Computed values

r2SCAN meta-GGA predicts that BeBP2 in P-4m2 has a formation energy of -0.26 eV/atom.
r2SCAN, from the Fermi surface predicts that orthorhombic Ga₃Ge₃RbTe₂ in No. 38 has a mean plasma frequency of 3.01 eV.
r2SCAN, of the electrons alone, at long wavelengths gives cubic cesium tin bromide in No. 221 a birefringence of 0.000 and a refractive index of 2.611.
r2SCAN meta-GGA gives rhombohedral LiO₃RbTe in No. 160 a magnetic moment of 0.00 μB/atom.
r2SCAN+rVV10 gives trigonal strontium metatantalate in No. 162 a formation energy of -3.29 eV/atom.
r2SCAN+rVV10 gives tetragonal Nb₃O₁₆VY₄ in No. 81 a formation energy of -3.46 eV/atom.
PBEsol, harmonic predicts that half-Heusler AuHoPb has a top of the phonon spectrum by PBEsol of 139 cm⁻¹, a most imaginary phonon (negative, or 0 if there is none) by PBEsol of 0 cm⁻¹, a lowest optical phonon at Γ (negative if imaginary) by PBEsol of 111 cm⁻¹, a mean frequency of Au's vibrations by PBEsol of 94 cm⁻¹, a root-mean-square displacement of Au along one axis at 298 K by PBEsol of 0.088 Å and a root-mean-square displacement of Au along one axis at 0 K by PBEsol of 0.033 Å.
HSE06 hybrid DFT predicts that Na2MoSe4 in I-42m has a computed least direct gap of 1.10 eV.
r2SCAN, of the electrons alone, at long wavelengths gives tetragonal In₆LuP₇S₂₈ in No. 82 a birefringence of 0.036 and a refractive index of 2.293.
r2SCAN meta-GGA gives tetragonal SiTiY in No. 129 a volume of 20.7 Å³/atom.
r2SCAN meta-GGA predicts that hexagonal MoP₂V in No. 187 has a resistivity at 300 K of 17.9 μΩ cm.
r2SCAN meta-GGA gives monoclinic Li₂O₆TiW in No. 7 a formation energy of -2.66 eV/atom.
r2SCAN meta-GGA predicts that WMnB2 in Amm2 has a density of 11.30 g/cm³, an energy above competing phases of -11 meV/atom, a cohesive energy of 6.33 eV/atom and a states at Fermi level of 0.20 per eV per atom.
r2SCAN, of the electrons alone, at long wavelengths predicts that tetragonal gallium phosphate in No. 82 has a birefringence of 0.014 and a refractive index of 1.553. When GaPO4 (quartz type, P3121) is measured, the refractive index is 1.603 (at 589 nm).
r2SCAN meta-GGA gives CaAlSi in P63/mmc a volume of 22.4 Å³/atom.
r2SCAN with independent particles and r2SCAN's gap predicts that CaMgSi in Pnma has an electronic permittivity by independent particles of 16.51 and a spread of the onset of absorption between polarisations of 0.41 eV.
DFT (PBEsol) predicts that tetragonal AcIn₂La₅ in No. 123 has a formation energy of -0.30 eV/atom.
PBE, averaged at 300 K predicts that Rb2SnTe5 in I4/mcm has a mean hole mass of 2.866 mₑ.
HSE06 hybrid DFT predicts that orthorhombic GeK₂Li₂Se₄ in No. 21 has a computed least direct gap of 2.47 eV.
DFT (PBEsol) predicts that rhombohedral N₂ScTi in No. 166 has a phonon-limited resistivity at 300 K along the best direction of 12.53 μΩ cm, a ratio of the highest to the lowest resistivity by direction of 1.09, a phonon-limited resistivity at 77 K by Ziman's formula of 0.56 μΩ cm, a rise of the phonon-limited resistivity with temperature at 300 K of 0.50 % per K, a Drude lifetime of the electrons at 300 K of 10.7 fs and a plasma energy in PBEsol of 5.86 eV.
r2SCAN+rVV10 predicts that orthorhombic As₂K₂Pt in No. 63 has a static dielectric constant of 9.3.
r2SCAN meta-GGA predicts that KTi3Bi3Te in Fmmm has a spin polarisation of the current, negative for the minority spin of 0.0 %, a lowest plasma frequency of any direction of 0.34 eV, a highest plasma frequency of any direction of 2.96 eV, a resistivity times mean free path of 34.7 10⁻¹⁶ Ω m², a resistivity times mean free path, along the best axis of 23.2 10⁻¹⁶ Ω m² and a root-mean-square Fermi velocity of 3.80 10⁵ m/s.
an independent-particle absorption spectrum (r2SCAN+D4, shifted to HSE06's gap) predicts that ThNCl in P4/nmm (remark: by direct transitions alone, 1.04 eV above the indirect gap) has a photon energy at which absorption reaches 1 per μm of 4.61 eV.
r2SCAN meta-GGA gives tetragonal AsBr₂Hg₂Rb in No. 115 (remark: or more) a hole mass in the heaviest direction of 50 mₑ.
r2SCAN meta-GGA gives Th3RhAl3Si2 in P-62m a formation energy of -0.73 eV/atom.
HSE06 hybrid DFT gives monoclinic CuNbSe₄Tl₂ in No. 5 a computed band gap of 1.89 eV.
rev-vdW-DF2 gives trigonal Ga₂HPSe in No. 164 a computed band gap of 1.13 eV.
r2SCAN+D4 predicts that monoclinic C₂Cl₂N₂S₂Ti in No. 13 has a formation energy of -0.59 eV/atom.
r2SCAN meta-GGA gives rhombohedral LuS₂Y in No. 166 a resistivity at 300 K of 27.4 μΩ cm.
r2SCAN meta-GGA predicts that VW in P4/nmm has a density of 13.40 g/cm³, an energy above competing phases of 19 meV/atom, a cohesive energy of 6.38 eV/atom and a states at Fermi level of 0.90 per eV per atom.
PBE, from the optical spectrum predicts that Sr2Mg3Ag in R-3m (wavelength: 300, thickness: 10) has a plasma energy of the free electrons of 4.11 eV.
r2SCAN+rVV10 gives rhombohedral Ga₇Rb in No. 166 a spin polarisation of the current, negative for the minority spin of 0.0 %, a root-mean-square Fermi velocity of 4.66 10⁵ m/s, a lowest plasma frequency of any direction of 0.81 eV, a resistivity times mean free path of 48.9 10⁻¹⁶ Ω m², a resistivity times mean free path, along the best axis of 34.8 10⁻¹⁶ Ω m² and a resistivity times mean free path, along the worst axis of 252.7 10⁻¹⁶ Ω m².